Computed values

Calculations on PdCoSn2 (space group Pnnm, orthorhombic) with MACE-MPA-0 (machine-learned potential) yield a volume of 19.0 Å³/atom.